DFT results

- reaction Rh(acac)(CO)2* → Rh(acac)(CO)* + CO* on Rh(111) precovered with 10.2 Si per nm², 1.57 nm² cell, acac: acetylacetonate: rev-vdW-DF2 breaking Rh-C bond distance at the TS 3.89 Å, TS imaginary mode frequency with a frozen slab (absolute value) 135 1/cm, net atomic Bader charges summed over the adsorbate in the transition state -1.82 e, ZPE difference between transition state and initial state -0.05 eV